Computed values

[DFT (PBEsol)] La3PdGe3 (space group Imm2): frequency of the lowest Γ-point optical mode (negative values denote imaginary frequencies) = 40.48 cm-1
[PET-OMAD-S+D3(BJ) (machine-learned potential)] kesterite-type Cu2ZnSnSe4, substitutional Ga on the Cu site (Ga_Cu) (site 1 of 2), 1 of 8 replaced: substitution energy = 0.32 eV